{"compound": "(11-1) K₃PtO₄ surface", "space_group": "#12", "method": "r²SCAN", "ionization energy [eV]": 3.09}
{"compound": "silicon ditelluride (SiTe₂)", "space_group": "#14", "system": "(001) surface", "method": "r²SCAN+rVV10", "ionization energy [eV]": 5.23}
{"compound": "rubidium hydroxide (RbOH)", "space_group": "#36", "system": "(010) surface", "method": "r²SCAN", "ionization energy [eV]": 3.90}
{"compound": "caesium metaborate (CsBO₂)", "space_group": "#167", "system": "(01-12) surface", "method": "r²SCAN+rVV10", "ionization energy [eV]": 4.06}
{"compound": "Ca₁₀(AsO₄)₆(O₂)", "space_group": "#147", "system": "(0001) surface", "method": "r²SCAN", "ionization energy [eV]": 5.03}
{"compound": "(001) AgAu₂TaTe₄ surface", "space_group": "#111", "method": "r²SCAN+rVV10", "ionization energy [eV]": 4.13}
{"compound": "(010) In₂TiNb₁₂O₃₃ surface", "space_group": "#65", "method": "r²SCAN", "ionization energy [eV]": 6.03}
{"compound": "(110) ZrSn₃O₈ surface", "space_group": "#113", "method": "r²SCAN", "ionization energy [eV]": 7.61}
{"compound": "Ba3Ti2O6(O2)", "space_group": "C2/m", "system": "(100) surface", "method": "r²SCAN+U+rVV10", "ionization energy [eV]": 4.48}
{"compound": "(100) BaLaAlTiO₆ surface", "space_group": "#100", "method": "PBEsol", "ionization energy [eV]": 5.87}
{"compound": "(010) SrMgSiO₄ surface", "space_group": "#62", "method": "r²SCAN", "ionization energy [eV]": 3.38}
{"compound": "(102) Mg₄Se₃S surface", "space_group": "#121", "method": "r²SCAN+rVV10", "ionization energy [eV]": 6.39}